Computed values

Formula & Space group & Method & Largest altermagnetic splitting [eV] & Mean altermagnetic splitting [eV] & Lead of the best altermagnetic order over the best other [meV per magnetic atom] \\
\hline
tetragonal CuFe$_2$O$_2$F$_4$ & #136 & r²SCAN+rVV10 & 0.46 & 0.059 & 20.5 \\